{"compound": "Ta4NiAl11", "space_group": "C222", "method": "PBE", "density of states within about 0.4 eV of the Fermi level [states/eV per atom]": 0.369}
{"compound": "Co3NiSi8", "space_group": "C2/m", "system": "-1.2% axial strain in the [001] direction", "method": "PBEsol", "density of states within about 0.4 eV of the Fermi level [states/eV per atom]": 0.264, "energy relative to the unstrained cell [meV/atom]": 1.178, "uniaxial stress, positive in tension [GPa]": -2.591}
{"compound": "W6CdSnSe6", "space_group": "P-6", "method": "LAK", "density of states within about 0.4 eV of the Fermi level [states/eV per atom]": 0.293}
{"compound": "ordered Hf0.25Ti0.75Si", "space_group": "Pm", "system": "Pm ordering, 40% unlike pairs", "method": "PBEsol", "density of states within about 0.4 eV of the Fermi level [states/eV per atom]": 0.377, "energy relative to the Pm order with 30% unlike pairs [meV/atom]": 4.054}
{"compound": "Ni4SiGe3", "space_group": "Pmn21", "method": "r2SCAN", "density of states within about 0.4 eV of the Fermi level [states/eV per atom]": 0.288}
{"compound": "TaCr5N6", "space_group": "P-6m2", "system": "+3% biaxial strain parallel to (0001), zero out-of-plane strain", "method": "PBEsol", "density of states within about 0.4 eV of the Fermi level [states/eV per atom]": 0.747}
{"compound": "Co5O8", "space_group": "F-43m", "method": "r2SCAN", "remark": "doubtful", "density of states within about 0.4 eV of the Fermi level [states/eV per atom]": 0.665, "spin polarisation near the Fermi level [%]": 32.28}
{"compound": "ordered Hf0.5Zr0.5MoSi", "space_group": "Pmc2_1", "system": "biaxial ε∥ = -1.6%, (001) plane", "method": "r2SCAN", "density of states within about 0.4 eV of the Fermi level [states/eV per atom]": 0.413, "energy relative to the unstrained cell [meV/atom]": 9.498, "mean in-plane stress, positive in tension [GPa]": -5.707}
{"compound": "Nb2S2TeSe", "space_group": "R3m", "system": "-0.75% biaxial strain in the (0001) plane", "method": "LDA", "density of states within about 0.4 eV of the Fermi level [states/eV per atom]": 0.766}
{"compound": "Nb3TaO8", "space_group": "C222", "method": "PBEsol", "density of states within about 0.4 eV of the Fermi level [states/eV per atom]": 0.211}
{"compound": "Ru11Rh", "space_group": "Amm2", "method": "r2SCAN", "density of states within about 0.4 eV of the Fermi level [states/eV per atom]": 0.805}
{"compound": "WNbSi4", "space_group": "I41/amd", "method": "PBEsol", "density of states within about 0.4 eV of the Fermi level [states/eV per atom]": 0.269}
{"compound": "ordered Ga1.5Al1.5N2As", "space_group": "Pmm2", "system": "-1% axial strain in the [010] direction", "method": "LDA", "density of states within about 0.4 eV of the Fermi level [states/eV per atom]": 0.122}
{"compound": "Ag7Cu5Sn3Sb", "space_group": "Pmm2", "system": "+2.25% shear strain between [001] and [010]", "method": "LDA", "density of states within about 0.4 eV of the Fermi level [states/eV per atom]": 0.265}
{"compound": "ZrWMo2S8", "space_group": "Pmm2", "method": "optB88-vdW", "remark": "doubtful: the average over energy may be far from the value at the Fermi level itself, and can even change the other way", "density of states within about 0.4 eV of the Fermi level [states/eV per atom]": 0.306}
{"compound": "ordered Ta0.5Nb0.5P", "space_group": "P-6", "method": "r2SCAN+rVV10+SOC", "density of states within about 0.4 eV of the Fermi level [states/eV per atom]": 0.370}
{"compound": "GaAl2As3", "space_group": "Cmcm", "system": "at 8 GPa", "method": "PBE", "density of states within about 0.4 eV of the Fermi level [states/eV per atom]": 0.389}
{"compound": "Th2InH4", "space_group": "I4/mcm", "system": "on the lattice of Th2AlH4", "method": "r2SCAN+SOC", "density of states within about 0.4 eV of the Fermi level [states/eV per atom]": 0.229}
{"compound": "V2WMoS8", "space_group": "Pmm2", "system": "+3% biaxial strain in the (010) plane", "method": "optB88-vdW", "remark": "doubtful", "density of states within about 0.4 eV of the Fermi level [states/eV per atom]": 0.463}
{"compound": "Ti3TaSi8", "space_group": "Cm", "method": "r2SCAN+SOC", "density of states within about 0.4 eV of the Fermi level [states/eV per atom]": 0.301}
{"compound": "SnZr2WSe8", "space_group": "P3m1", "method": "optB88-vdW", "density of states within about 0.4 eV of the Fermi level [states/eV per atom]": 0.283}
{"compound": "ZrNb3O8", "space_group": "Pmmm", "system": "cell parameters taken from ZrHf3O8", "method": "PBEsol", "density of states within about 0.4 eV of the Fermi level [states/eV per atom]": 0.639}
{"compound": "W3HfS4Se4", "space_group": "P-6m2", "method": "PBE+D3(BJ)", "density of states within about 0.4 eV of the Fermi level [states/eV per atom]": 0.181}
{"compound": "MgIr6Ga6", "space_group": "P6/mmm", "method": "PBE", "density of states within about 0.4 eV of the Fermi level [states/eV per atom]": 0.619}
{"compound": "Ta3WS8", "space_group": "Imm2", "method": "LDA", "density of states within about 0.4 eV of the Fermi level [states/eV per atom]": 0.505}
{"compound": "La2ScIn9", "space_group": "P-3m1", "method": "r2SCAN", "density of states within about 0.4 eV of the Fermi level [states/eV per atom]": 0.436}
{"compound": "Zr3TaTi4Si8", "space_group": "Pmm2", "method": "PBEsol", "density of states within about 0.4 eV of the Fermi level [states/eV per atom]": 0.574}
{"compound": "ReMoO6", "space_group": "P6/mmm", "method": "PBEsol", "remark": "doubtful", "density of states within about 0.4 eV of the Fermi level [states/eV per atom]": 0.238}
{"compound": "Sn5Ge5Si2", "space_group": "Cm", "system": "+5.4% shear, axes [100] and [010]", "method": "PBEsol", "density of states within about 0.4 eV of the Fermi level [states/eV per atom]": 0.123, "energy relative to the unstrained cell [meV/atom]": 9.280, "shear stress [GPa]": 2.058}
{"compound": "Sc3Co2Si3", "space_group": "Cmcm", "system": "external pressure of 5 GPa", "method": "PBEsol", "density of states within about 0.4 eV of the Fermi level [states/eV per atom]": 0.659}
{"compound": "TiNb3Co8", "space_group": "P-4m2", "method": "LAK", "density of states within about 0.4 eV of the Fermi level [states/eV per atom]": 0.980, "spin polarisation near the Fermi level [%]": -15.52, "largest spin moment on one atom [μB]": 1.754}
{"compound": "alpha-argentic fluoride", "system": "biaxial ε∥ = +2%, (001) plane", "method": "r2SCAN+rVV10", "density of states within about 0.4 eV of the Fermi level [states/eV per atom]": 0.472}